First-principles data

## CuAuBrI (space group Pmm2)
vdW-DF-cx results
remark: without LO-TO splitting
top zone-centre optical mode: 150 1/cm

## GeSi2 (space group C2/c, monoclinic), (001) plane strained biaxially by -2.4%
PBE results
largest Si–ligand distance in the first coordination shell: 2.428 Å
ε⊥ (normal to the (001) plane): 0.802 %

## MoNbSe4, ultrathin sheet
revPBE results
electron work function: 5.39 eV

## monoclinic wolframite NbScO4, (001) plane strained biaxially by -1%
r2SCAN results
strain energy per atom: 2.590 meV per atom
average in-plane stress (tensile positive): -3.163 GPa

## rhombohedral In2O3, (10-10) plane strained biaxially by +0.5%
PBE results
c: 14.84 Å
density: 6.907 g/cm3
mean NN distance: 2.160 Å
shortest center-to-vertex distance in the In coordination polyhedron: 2.160 Å
largest In–ligand distance in the first coordination shell: 2.298 Å
ε⊥ (normal to the (10-10) plane): -0.451 %
expt.: unstrained In2O3 (corundum type, R-3c): a = 5.49, c = 14.52 Å; unstrained In2O3 (hexagonal, R-3c): density = 7.311 g/cm³

## Y2ScInN4 (space group Cm), -2% biaxial strain in the (001) plane
r2SCAN results
low-frequency dielectric constant: 45.5

## 2H-GeC, under 4.5 GPa pressure
GW (G0W0@PBEsol) results
theoretical lowest direct band-gap energy E_dir: 4.136 eV

## SnSi5 (space group P3m1, trigonal)
PET-OMAD-S (machine-learned potential) results
formation energy: 0.10 eV atom⁻¹

## BP (space group F-43m, cubic), at the lattice parameters of BAs
PBEsol results
mean NN distance: 2.070 Å
mean P-site bond distance (CN = 4): 2.070 Å

## ordered TiGe0.5Si1.5 (space group C222, orthorhombic), uniaxial ε_[001] = +2.4%, ε⊥ = 0
MACE-MPA-0 (machine-learned potential) results
strain energy per atom: 6.731 meV per atom
uniaxial normal stress (compression negative): 6.112 GPa

## GaInO3 (space group R-3, rhombohedral), (0001) plane strained biaxially by +1.2%
HSE06@PBE results
theoretical E_gap: 2.79 eV
expt.: unstrained GaInO3 (β-Ga2O3 type, C2/m): band gap = 3.3 eV (approximate)

## ordered AlP0.5As0.5 (space group R3m, rhombohedral), under 1 GPa pressure
PBE results
frequency of the lowest Γ-point optical mode (negative values denote imaginary frequencies): 88.50 1/cm